Simulation summary

When an orthorhombic Mg2SiO4(101)/orthorhombic CaH2(001) stack is calculated with r²SCAN+rVV10, the work of separation is 1.96 J m⁻², the shortest nearest-neighbour distance across the interface is 1.85 Å and the interface dipole potential is -0.585 eV.
When a hexagonal LaSeF(0001)/rhombohedral Sb2Te3(0001) stack is calculated with r²SCAN+rVV10, the work of separation is 0.244 J m⁻², the shortest nearest-neighbour distance across the interface is 3.18 Å and the interface dipole potential is 0.0486 eV.
We ran r²SCAN+rVV10 on a rhombohedral KLaO2(10-14)/trigonal La2O3(01-11) stack and found that its work of separation is 0.864 J m⁻², its shortest nearest-neighbour distance across the interface is 2.37 Å and its interface dipole potential is -1.13 eV.
When an orthorhombic PtSi(101)/cubic HoMg(110) stack is calculated with r²SCAN+rVV10, the work of separation is 3.49 J m⁻², the shortest nearest-neighbour distance across the interface is 2.63 Å and the work function difference (film minus the substrate) is 1.28 eV.